Calculated properties

GGA-PBEsol gives S diffusion along the coincidence interface of Ir(111) with bcc Ta(110) (matched at 6:5 surface cells, rotated by 19.5°, Ta strained by 0.8% and -1.3%) (remark: the same calculation in r2SCAN missed its lab check; an idealized interface; metastable, as the host can rebuild around the defect; the defect probably lies lower away from the interface) a segregation energy, E_seg, with respect to the most stable bulk site in Ir (negative for attraction) of -1.55 eV.

GGA-PBEsol gives B at the Σ5 (001) twist grain boundary in fcc Ir (1.35 solute atoms per nm²) (remark: the same calculation in r2SCAN missed its lab check) an energy change on moving the solute from its most stable bulk Ir site to the most stable segregation site (negative if bound) of -1.49 eV.